DFT results

Cd2SSe (space group P3m1) by DFT-PBEsol => energy relative to the P-4m2 phase 1.44 meV atom⁻¹